DFT results

compound; symmetry; theory; result
Al2SiO4(OH)2; Pnma; r2SCAN+D3; "length of lattice vector a 8.936 Å; b 8.495 Å; cell parameter along the c axis 4.653 Å"
KTA (KTiO(AsO4)); -; DFT (PBE); clamped-ion dielectric permittivity ε(∞) 3.72